First-principles data

Within HSE, 4H-carborundum is found to have a computed E_gap of 3.17 eV. In experiments on it, the band gap is 3.26 eV (4H, 300 K).
LaMnPdSb2 (#129) was studied in HSE, where its computed E_gap equals 0.00 eV.
Within AM05, ordered Hf0.5Zr0.5TiAs (#63) is found to have a computed E_gap of 0.00 eV.
CoIrNi2Cu2 (C2/m) (on the lattice of CoIrPt2Cu2) was studied in GGA-PBEsol, where its computed E_gap equals 0.00 eV.
Within SG4, Ga4Al3SbAs6 (R3m) (+0.75% shear strain between [11-20] and [0001]) is found to have a computed E_gap of 0.00 eV.
SrCu2Se4 (I41/a) (+2.4% biaxial strain in the (001) plane) was studied in optPBE-vdW, where its computed E_gap equals 0.00 eV.
Within GGA-PBEsol, Y2O (#164) (lattice fixed to that of Sc2O) is found to have a computed E_gap of 0.00 eV.
Within SCAN, Mg3RuPd2Si3 (#189) is found to have a computed E_gap of 0.00 eV.
Within GGA-PBEsol, FeCo3B4 (#25) is found to have a computed E_gap of 0.00 eV.
γ-tellurium(IV) oxide (#19) was studied in mBJ, where its computed E_gap equals 3.99 eV. When TeO2 (α, P41212) is measured, the optical gap is 3.75 eV.
Ba2LaNbO6 (#12) (under +1.5% shear between [010] and [100]) was studied in r²SCAN, where its computed E_gap equals 3.60 eV.
Within PBEsol+SOC, Ru2CoAl (#123) is found to have a computed E_gap of 0.00 eV.